First-principles data

CuAu-ordered CuInSe₂, under biaxial strain of +1.5% in the (001) plane
functional: LDA
energy relative to the unstrained cell: 2.046 meV/atom
mean in-plane stress, positive in tension: 0.905 GPa

KInO2 (P63/mmc)
functional: LDA
remark: without LO-TO splitting
highest zone-center phonon frequency: 519 cm⁻¹

Ga₃Al₂P₃Sb₂ (Imm2), under biaxial strain of -2% in the (001) plane
functional: HSE06
calculated smallest direct gap: 0.972 eV

CdGeIn₄O₈ (R3m)
functional: LDA
volume: 14 Å³ per atom

scandium ruthenium cobalt carbide ScRuCo₂C (P4/mmm)
functional: PET-OMat-S (machine-learned potential)
elastic constant C44: 103.1 GPa
Poisson's ratio (Hill average): 0.274
longitudinal speed of sound in a polycrystal: 6.765 km/s
transverse speed of sound in a polycrystal: 3.776 km/s
elastic Debye temperature: 547.5 K

Hg2Be2SSe3 (P3m1)
functional: r²SCAN
mean electron effective mass: 0.09 electron masses

intermetallic Sc₃Pd₂Ni (P4/mmm)
functional: LDA
calculated band gap: 0.0 eV

calcium magnesium sulfide CaMgS₂ (P4/mmm)
functional: PET-OMat-S (machine-learned potential)
volume: 21 Å³ per atom

Pb3CdSSe3 (Cm)
functional: PET-MAD-S 1.6 (machine-learned potential)
lowest optical phonon at the zone centre (negative if imaginary): 42.16 cm⁻¹

Ga₄NP₂As (P4̄m2)
functional: r2SCAN+rVV10
calculated band gap: 0.6 eV

Hf2Ta3WC6 (P-3m1)
functional: SevenNet-l3i5 (machine-learned potential)
lowest optical phonon at the zone centre (negative if imaginary): 48.41 cm⁻¹

intermetallic TiCoIrAl (Pmmm)
functional: PET-OMat-S (machine-learned potential)
shear modulus (Hill average): 80.41 GPa
Young's modulus (Hill average): 211.0 GPa
Poisson's ratio (Hill average): 0.312
longitudinal speed of sound in a polycrystal: 5.454 km/s
transverse speed of sound in a polycrystal: 2.849 km/s
elastic Debye temperature: 396.9 K